First-principles data

We ran r2SCAN+rVV10 on an N atom (in C6H17HfN2O; bonded to 2 C and Hf; one of 2 alike) of the adsorbed product of the step O-Hf(NEtMe)3* + H2O → O-Hf(NEtMe)2(OH)* + HNEtMe (earlier: Hf(NEtMe)4 binds at O-H and loses NEtMe as HNEtMe) on ZrO2(001) (monoclinic, hydroxylated, bridging OH at 7.5 nm⁻²) (surface concentration Γ = 0.93 nm⁻²) (remark: the product may have lower forms) and found that its shortest N–C bond length is 1.45 Å, its longest N–C bond is 1.46 Å, its N-Hf bond distance is 2.07 Å and its z coordinate relative to the highest non-hydrogen atom of the slab without adsorbate is 2.7 Å. We ran r2SCAN+rVV10 on an N atom (in a molecule with no bond to the surface; bonded to 2 C and Mo; accepting an H bond from N; one of 2 alike) of intact adsorbed Mo(NtBu)2(NMe2)2 on β-Si3N4(0001) with 6.0 NH2 and 6.0 NH per nm² (coverage 0.67 per nm²) and found that its shortest N–C bond length is 1.45 Å, its longest N–C bond is 1.46 Å, its N-Mo bond distance is 1.98 Å, its d(H···A) of the H-bond accepted from N is 2.30 Å and its z coordinate relative to the highest non-hydrogen atom of the slab without adsorbate is 3.0 Å. We ran r2SCAN+rVV10 on an N atom (in C11H24HfN3; bonded to 2 C and Hf, and to Hf of the surface) of reacted HfCp(NMe2)3 (turned into C11H24HfN3 (with H from the slab, on Hf and O)) on HfO2(001) (monoclinic, hydroxylated, bridging OH at 7.6 nm⁻²) (surface concentration Γ = 0.95 nm⁻²) (remark: other products may be lower) and found that its shortest N–C bond length is 1.47 Å, its longest N–C bond is 1.48 Å, its N-Hf bond distance is 2.16 Å, its N(adsorbate)-Hf(surface) bond distance is 2.48 Å and its z coordinate relative to the highest non-hydrogen atom of the slab without adsorbate is 1.3 Å. We ran r2SCAN+rVV10 on an N atom (in C4H12NO3Si; bonded to 2 C and Si) of the adsorbed product of the step O-SiH2(NEt2)* + O3 → O-SiH2(NEtCHMe-OOOH)* (earlier: SiH2(NEt2)2 binds at O-H and loses NEt2 as HNEt2) on α-cristobalite SiO2(101) with 4.9 Q³ silanols/nm² (surface concentration Γ = 0.61 nm⁻²) (remark: the product may have lower forms) and found that its shortest N–C bond length is 1.42 Å, its longest N–C bond is 1.47 Å, its N-Si bond distance is 1.73 Å and its z coordinate relative to the highest non-hydrogen atom of the slab without adsorbate is 2.6 Å. We ran r2SCAN+rVV10 on an N atom (in C5H14NSi; bonded to 2 C and Si, and to Ti of the surface) of reacted SiMe3(NMe2) (split into C5H14NSi (on Ti) and H (on Ti)) on bare Ti(0001) slab (surface concentration Γ = 0.84 nm⁻²) (remark: other products may be lower) and found that its shortest N–C bond length is 1.48 Å, its longest N–C bond is 1.50 Å, its N-Si bond distance is 1.81 Å, its N(adsorbate)-Ti(surface) bond distance is 2.17 Å and its z coordinate relative to the highest non-hydrogen atom of the slab without adsorbate is 2.5 Å. When an N atom (in C9H24HfN3; bonded to 2 C and Hf, and to Mo of the surface) of reacted Hf(NEtMe)4 (split into C9H24HfN3 (on Mo and O) and C3H8N (on Mo)) on Mo(110)-(2×1) with 0.5 ML of O in threefold hollow sites (surface concentration Γ = 0.55 nm⁻²) is calculated with r2SCAN+rVV10 (remark: other products may be lower), the shortest N–C bond length is 1.47 Å, the longest N–C bond is 1.49 Å, the N-Hf bond distance is 2.18 Å, the N(adsorbate)-Mo(surface) bond distance is 2.44 Å and the z coordinate relative to the highest non-hydrogen atom of the slab without adsorbate is 1.5 Å. We ran r2SCAN+rVV10 on an N atom (bonded to 2 C and Si, and to Si of the surface) of intact adsorbed SiH3(NMe2) on bare CoSi2(111), ending in a Si-Co-Si trilayer (coverage 0.91 per nm²) (remark: at best metastable, as a reacted form is lower) and found that its shortest N–C bond length is 1.49 Å, its longest N–C bond is 1.50 Å, its N-Si bond distance is 1.82 Å, its N(adsorbate)-Si(surface) bond distance is 2.01 Å and its z coordinate relative to the highest non-hydrogen atom of the slab without adsorbate is 2.1 Å. We ran r2SCAN+rVV10 on an N atom (in C6H18N3Ti; bonded to 2 C and Ti) of the adsorbed product of the step Ti(NMe2)4 → Ti(NMe2)3* + NMe2* on bare Ir(111) slab (surface concentration Γ = 0.98 nm⁻²) (remark: the product may have lower forms) and found that its shortest N–C bond length is 1.44 Å, its longest N–C bond is 1.45 Å, its N-Ti bond distance is 1.92 Å and its z coordinate relative to the highest non-hydrogen atom of the slab without adsorbate is 3.7 Å.